Computed values

When MgPd5Sb (P4/mmm, no. 123) is calculated with DFT-r2SCAN, the mean Bader basin volume (Mg) is 5.5 Å³, the mean Bader basin volume (Pd) is 18.9 Å³ and the mean Bader basin volume (Sb) is 18.0 Å³.
When Tl5Te2Br (I4/mcm, no. 140) is calculated with r2SCAN+rVV10, the mean Bader basin volume (Tl) is 30.1 Å³, the mean Bader basin volume (Te) is 38.3 Å³ and the mean Bader basin volume (Br) is 35.3 Å³.